Calculated properties

PBEsol gives Ti₆Si₂N (space group P-62m, #189) an incompressibility of 171 GPa.
Meep, on r2SCAN with the gap of HSE06 predicts that NaMgGeTe₃ (space group P-31m, #162) has a wire grid polarizer contrast ratio at 248 nm of 50.8 dB and a wire-grid transmission for the passed polarisation at 248 nm of 40 %.
r2SCAN+rVV10 predicts that Al₅Nb₃O₁₂ (space group Cmcm, #63) has a theoretical Kane parameter E_p for the transition across the lowest direct bandgap of 0.12 eV.
r2SCAN+rVV10 gives AlSi₄C₄N (space group R3m, #160) a magnetization M of 0.00 μ_B/atom.
r2SCAN predicts that K₂YO₂ (space group P-3m1, #164) has a density of 3.01 g/cm3, an energy relative to the most stable decomposition products of 118 meV per atom, an energy of cohesion of 4.59 eV atom⁻¹ and a density of states at the Fermi level of 0.12 per eV per atom.
Boltzmann equation in the hybrid HSE06 predicts that ZnCoRhO₄ (space group Imma, #74) (temperature: 300) has an average κ_L at 300 K (HSE06, BTE) of 53.31 W m-1 K-1, a smallest principal value of the lattice thermal conductivity tensor at 300 K (HSE06) of 52.2 W m-1 K-1, a HSE06 Boltzmann-transport lattice thermal conductivity anisotropy (highest/lowest direction) at 300 K of 1.07, a mean relative phonon linewidth at 300 K (BTE, HSE06) of 0.38 % and a coherence (tunnelling) conductivity normalised to total κ_L at 300 K (HSE06 + BTE) of 0.44 %.
HSE06 predicts that CuAuSiSe₃ (space group Cc, #9) has a theoretical direct band gap of 2.36 eV.
r2SCAN predicts that the (001) surface of AlC₂P (space group I-42d, #122) has an IP of 5.14 eV.
HSE06 gives CoIrSe₃ (space group P2₁/c, #14) a theoretical direct band gap of 0.69 eV.
phonons at Γ and the response to a field (r2SCAN) gives GaSnSbO₆ (space group P4₂nm, #102) (temperature: 300, bands: hse06, carriers: electrons, doping: 19) a static dielectric constant used in AMSET of 11.7 and an effective energy of the polar optical phonons of 69 meV.
Boltzmann equation in r2SCAN gives LuTa₇O₁₉ (space group P-6c2, #188) an off-diagonal share of the lattice thermal conductivity at 300 K from r2SCAN Boltzmann transport of 42.00 % and an average phonon linewidth-to-frequency ratio at 300 K from the Boltzmann transport equation with r2SCAN of 5.50 %.
r2SCAN+rVV10 gives the (0001) surface of InSb₂O₆ (space group P-31m, #162) an E_vac − E_F of 4.76 eV.